We ran r²SCAN+rVV10 on one Xe atom in hydrogenated amorphous silicon nitride (SiN:H) with 20% H (modelled as Si44N62H26) (at one cell's bottleneck, in a ring of 7 Si and 7 N atoms, centred 1.71 Å from the nearest atom of the undisturbed glass, closest contact Xe to H 2.51 Å, at the transition state) (remark: the glass is a bond-switching model; bonds of the glass change) and found that its harmonic wavenumber of the guest with the glass held still (highest mode) is 210 cm-1 and its harmonic wavenumber of the guest with the glass held still (2nd highest mode) is 150 cm-1. When one Ar atom in amorphous Si36N22C28H54 (SiCN:H, [H] = 39 at.%) (TS geometry at one supercell's bottleneck, centred 2.05 Å from the nearest atom of the empty host, with a closest Ar–H contact of 2.21 Å) is calculated with r²SCAN+rVV10 (remark: the glass is a bond-switching model), the harmonic wavenumber of the guest with the glass held still (highest mode) is 210 cm-1 and the harmonic wavenumber of the guest with the glass held still (2nd highest mode) is 140 cm-1.